DFT results

LiInSe$_2$ (P3m1) was studied in LDA, where its shear modulus (Hill average) equals 12.90 GPa, its Young's modulus (Hill average) equals 34.59 GPa, its elastic constant C11 equals 63.56 GPa, its elastic constant C12 equals 34.12 GPa, its elastic constant C13 equals 20.33 GPa and its elastic constant C33 equals 53.91 GPa. Measurements on C (diamond, Fd-3m) find a shear modulus of 533 GPa (polycrystal, 298 K), a Young's modulus of 1140 GPa, a Poisson's ratio of 0.07 (CVD) and a microindentation hardness of 10060 kgf/mm², or 98.655 GPa. Within r²SCAN, C (Ia-3) is found to have a shear modulus (Hill average) of 535.2 GPa, a Young's modulus (Hill average) of 1110 GPa, an energy relative to the P63/mmc structure of 717.9 meV/atom, a Poisson's ratio (Hill average) of 0.037 and a Vickers hardness (empirical estimate) of 80.82 GPa.